Calculated properties

anatase TiO2 (space group I41/amd), interstitial hydrogen, in its lowest form at each charge | HSE06 hybrid DFT (remark: not checked against measurements) | Ω_rel for q = +1 with EF at the valence-band maximum 2.8 Å3 | relaxation volume in charge state +1 with the Fermi level at the conduction band minimum 2.6 Å3 | strain derivative of the defect formation energy, dE_f/dε, for biaxial tension in the (001) plane, q = +1, EF at the VBM -29 meV/% | lowest slope of formation energy vs. tensile strain among defect orientations, uniaxial stress along [100], charge +1, Fermi level at the valence band maximum -25 meV/% | max. dE_f/dε over orientations (uniaxial stress ∥ [100], tensile ε > 0, q = +1, EF = E_VBM) 2 meV/%
(21-30) 180° domain wall decorated with a nitrogen vacancy in wurtzite AlN, an IDB* with a kink every 2½ cells, whose step moves those kinks, charge +1, one defect per 123 Å² of wall | PBEsol on r2SCAN+rVV10 geometries (remark: not checked against measurements; uncorrected for its images' field, which can attract the wall) | binding energy of the defect to the domain wall, positive for attraction 0.213 eV | unsigned energy difference of the defect between the two domains 0.000 eV
freestanding (010)-oriented ZrO2 thin film 6 cation layers thick, cut from the ferroelectric orthorhombic Pca2_1 phase, polar axis c, with 2 HF taken up on each face per 27 Å² cell | HSE06 on r2SCAN+rVV10 geometries (remark: not checked against measurements; sensitive to the arrangement of H) | vacuum-level difference ΔE_vac between the two sides (absolute value) 0.15 eV | Δ(E_vac − E_VBM) relative to the bare film (bulk VBM, mean of the two faces) -0.42 eV
gas-phase protolysis Pt(MeCp)(CH3)3 + HCOOH → Pt(HCOO)(MeCp)(CH3)2 + CH4 | r2SCAN-D4//ωB97X-D3(BJ) (remark: the same calculation in ωB97M-V missed its lab check on transition metals' reaction enthalpies) | 298 K reaction enthalpy -40.2 kJ mol⁻¹
BaIrP (space group P213), r2SCAN structure | PBEsol + Boltzmann transport with a constant mean free path (remark: not checked against measurements) | Δρ⊥/ρ0 (orbital, averaged over three axes, Bλ = 100 T·nm) 0.98 % | Δρ⊥/ρ0 (orbital, averaged over three axes, Bλ = 1000 T·nm) 47 % | orbital Δρ/ρ (B ∥ I, three-axis average, Bℓ = 100 T nm) 0.46 % | orbital Δρ/ρ (B ∥ I, three-axis average, Bℓ = 1000 T nm) 14 %
α-cristobalite SiO2(101) terminated by 4.9 non-geminal single silanol groups per nm², reaction Ge-O-H* + Hf(NMe2)4 → Ge-O-Hf(NMe2)3* + HNMe2 (next cycle's ligand exchange; following O-H* + GeCl4 → O-GeCl3* + HCl and then O-GeCl3* + H2O → O-GeCl2(OH)* + HCl and then O-GeCl2(OH)* + H2O → O-GeCl(OH)2* + HCl and then O-GeCl(OH)2* + H2O → O-Ge(OH)3* + HCl; the grafted Ge is bonded to one O of the surface), 1.63 nm² cell | RPBE//r2SCAN+rVV10 (remark: not checked against measurements; other bonds change too) | E(separated products) − E(separated reactants) -0.27 eV
Si(001)–SiO2 interface model 2, Si atom (bonded to 5 O at 1.65 to 1.84 Å; 1.8 Å from the defect's centre; 2.3 Å into the amorphous SiO2 from the interface) at an O dangling bond (backed by one Si) (charge -1; 2.6 Å into the amorphous SiO2 from the interface) in a stack | r2SCAN ΔSCF on HSE06 geometries (remark: atoms' shifts narrowly missed their lab check; one small model of the interface; the frozen core made Si's shifts 12% too large in test molecules; includes this model's interface dipole) | Si 2p BE shift (zero at the mean line inside defect-free Si) 2.77 eV
GeH(OH)2-GeH3 + HO2⁻ reaction (aqueous Ge-Ge oxidation, cluster model of Ge), 3 further explicit waters, etchant at 1 mol/L, multistep oxidation | PBE0-D3(BJ)/SMD//B3LYP-D4 (remark: this method missed its lab check; ωB97M-V's barriers for Ge and SiGe are far above those from measured etch rates) | maximum Gibbs energy rise from the reactants or any minimum to a later transition state at 25 °C 71.3 kJ mol⁻¹ | log10 of the Eyring rate constant per bond (s⁻¹) at 25 °C and 1 M etchant 0.3